DFT results

NiCl2 (0001)/rhombohedral Al2O3 (0001) stack; r2SCAN+rVV10; interfacial work of separation 0.342 J/m^2; closest atomic contact across the interface 2.61 Å; interfacial dipole -0.494 eV
Y4TaN5 (I4); r2SCAN meta-GGA; negative of the reaction energy with solid Cu 0.00 eV per Cu atom; first-step mass gain due to Cu uptake 0.0 %
MnPt (110)/Zn3Mo2O9 (001) stack; r2SCAN+rVV10 (remark: this method failed a lab check: work of separation); interfacial work of separation 1.47 J/m^2
Fm-3m MgO(100) on P63/mmc GaS(0001); r2SCAN+rVV10; interfacial work of separation 0.372 J/m^2; closest atomic contact across the interface 2.93 Å; interfacial dipole 0.0320 eV
Im-3m Li(100) on Pm-3m VIr3(100); r2SCAN+rVV10; interfacial work of separation 3.42 J/m^2; closest atomic contact across the interface 2.56 Å; ΔΦ (film relative to the substrate) -2.13 eV
Ti5Si3 (10-10)/Bi4Ge3O12 (110) stack; r2SCAN+rVV10; closest atomic contact across the interface 1.82 Å; interfacial dipole -0.473 eV
interface between Pd and InAs (001); r2SCAN with HSE06 band edges (remark: this method failed a lab check: a barrier's change between two contacts on one III–V crystal; this method failed a lab check: a barrier's change between two nitrides or other such compounds on Si or Ge); n-type barrier height -0.324 eV; p-type barrier height 0.574 eV
Ir (111)/Al2TiO5 (010) stack; r2SCAN+rVV10; closest atomic contact across the interface 2.03 Å; interfacial dipole 0.0668 eV
Ga on ZnTe(001); r2SCAN with HSE06 band edges (remark: this method failed a lab check: a barrier's change between two contacts on one III–V crystal; this method failed a lab check: a barrier's change between two nitrides or other such compounds on Si or Ge); n-type barrier height 1.00 eV; p-type barrier height 0.957 eV
TaN (10-11) [P-62m]/SrN2O6 (100) stack; r2SCAN+rVV10 (remark: this method failed a lab check: work of separation); interfacial work of separation 2.85 J/m^2
BaO (100)/CuAlTe2 (001) stack; r2SCAN+rVV10; interfacial work of separation 0.352 J/m^2; closest atomic contact across the interface 2.37 Å; interfacial dipole -2.08 eV
R-3m SrCN2(01-12) on Pnma Sr2Sn(100); r2SCAN+rVV10; interfacial work of separation 0.722 J/m^2; closest atomic contact across the interface 2.53 Å; interfacial dipole -0.576 eV
Al (111)/Rb2O (111) stack; r2SCAN+rVV10; closest atomic contact across the interface 3.88 Å; interfacial dipole 2.44 eV
vertical MoSi2N4/WSi2N4 heterostructure of monolayers; r2SCAN+rVV10 with HSE06 band edges; conduction-band edge of the top layer above that of the bottom layer -0.628 eV
BaAu2P4 (001)/Ca3Ti2O7 (100) stack; r2SCAN+rVV10; closest atomic contact across the interface 1.63 Å
Zn0.6875Cd0.3125Te/Hg0.375Cd0.625Se heterostructure (substrate: ZnTe(001)); HSE06 + SOC; conduction-band edge of the second layer above that of the first layer -1.55 eV; valence-band edge of the first layer above that of the second layer 0.585 eV; theoretical E_g(first layer) 1.66 eV; theoretical E_g(second layer) 0.698 eV